(0001) face of beta-Si3N4 carrying 6.0 NH2 sites and 6.0 NH sites per nm², band of the twist of NH2 bonded to Hf and Si (mixed with the wag of NH2 bonded to Hf and Si; the higher in wavenumber of 2 such; one mode per cell) at the reacting site after the step N-HfCl2(NH2)* + NH3 → N-HfCl(NH2)2* + HCl (earlier: HfCl4 binds at N-H and loses Cl as HCl, then NH3 replaces the grafted group's Cl with NH2, releasing HCl), 1.5 nm² cell / GGA-PBEsol (remark: not checked against measurements; the product may have lower forms) / infrared intensity (per cell, field normal to the surface): 15 km/mol
otherwise H-passivated (110) surface of Si, band of the symmetric C-H stretch of CH3 bonded to Ga (mixed with the symmetric C-H stretch of CH3 bonded to Si; 2 modes per cell) at the reacting site after the step Ga(CH3)3(g) → Ga(CH3)2* + CH3* (at two bonded surface atoms (bare Si and bare Si)), 1.3 nm² cell / r2SCAN+rVV10 (remark: not checked against measurements; the product may have lower forms) / infrared intensity (per cell, field normal to the surface): 4.3 km/mol
clean Mo(110), band of the Mo-C stretch of CH3 bonded to Mo and Si (mixed with the skeletal bend at Si bonded to three C and three Mo; one mode per cell) at the reacting site after the step SiHMe3 → SiMe3* + H*, 1.1 nm² cell / r2SCAN+rVV10 (remark: not checked against measurements; the product may have lower forms) / infrared intensity (per cell, field normal to the surface): 6.1 km/mol
GaN(10-10), with one NH2 on each top Ga and one H on each top N, band of the antisymmetric N-H stretch of weakly hydrogen-bonded NH2 bonded to Ga and Hf (one mode per cell) at the reacting site after the step N-H* + HfCl4 → N-HfCl3* + HCl, 1.0 nm² cell / GGA-PBEsol (remark: not checked against measurements; the product may have lower forms; rough, from few k-points) / infrared intensity (per cell, summed over both in-plane directions): 26 km/mol
α-cristobalite SiO2(101) with a single-silanol density of 4.9 nm⁻², band of the Si-O stretch of O bonded to Hf and Si (mixed with the Hf-O stretch of O bonded to Hf and Si; O-C stretch of CH3 bonded to O; one mode per cell) at the reacting site before the step O-Hf(OMe)3* + H2O → O-Hf(OH)(OMe)2* + MeOH (earlier: Hf(OMe)4 monomer binds at O-H and loses OMe as MeOH), 1.6 nm² cell / rev-vdW-DF2 (remark: not checked against measurements) / infrared intensity (per cell, field normal to the surface): 390 km/mol
amorphous InGaZnO4 with 6.9 OH/nm², band of the O-H stretch of OH bonded to two Zn (one mode per cell) at the reacting site before the step O-H* + HfCl4 → O-HfCl3* + HCl, 1.2 nm² cell / rev-vdW-DF2 (remark: not checked against measurements; one small patch, and a learned potential made the glass) / infrared intensity (per cell, field normal to the surface): 18 km/mol
hydroxylated monoclinic HfO2(-111), with 2.3 terminal OH and 2.3 bridging OH per nm², band of the bend of OH bonded to Hf (one mode per cell) at the reacting site before the step OH* + MeSO3H → O3SMe* + H2O, 1.3 nm² cell / GGA-PBEsol (remark: not checked against measurements; rough, from few k-points) / infrared intensity (per cell, summed over both in-plane directions): 86 km/mol
clean W(110), band of the C-C stretch of CH bonded to two C and W (mixed with the bend of CH bonded to two C and W; bend of CH bonded to two C and two W; the 3rd highest in wavenumber of 3 such; one mode per cell) at the reacting site after the step aniline → NHPh* + H* (aniline dissociates at a bond to H), 1.1 nm² cell / rev-vdW-DF2 (remark: not checked against measurements; the product may have lower forms) / infrared intensity (per cell, field normal to the surface): 1.6 km/mol
bare Ge(001) slab with the (2×1) reconstruction, band of the scissor of SiH2 bonded to C and Ge (one mode per cell) at the reacting site after the step SiH3CH3(g) → SiH2CH3* + H* (at the two atoms of one dimer (bare Ge and bare Ge)), 2.6 nm² cell / GGA-PBEsol (remark: not checked against measurements; the product may have lower forms; rough, from few k-points) / infrared intensity (per cell, summed over both in-plane directions): 87 km/mol
bare Ru(0001), band of the in-plane vibration of H bonded to three Ru (the lower in wavenumber of 2 such; one mode per cell) at the reacting site after the step NMe2* → MeN=CH2* + H* (earlier: NMe2 is adsorbed alone), 1.0 nm² cell / GGA-PBEsol (remark: not checked against measurements; the product may have lower forms) / infrared intensity (per cell, field normal to the surface): 0.1 km/mol
hydroxyl-terminated hexagonal La2O3(0001) with a surface OH density of 10.0 nm⁻², band of the O-H stretch of OH bonded to Hf and La (one mode per cell) at the reacting site after the step O-H* + O-HfCl3* → (O)2HfCl2* + HCl (earlier: HfCl4 binds at O-H and loses Cl as HCl), 1.2 nm² cell / GGA-PBEsol (remark: not checked against measurements; one of several forms of this termination; the product may have lower forms) / infrared intensity (per cell, field normal to the surface): 13 km/mol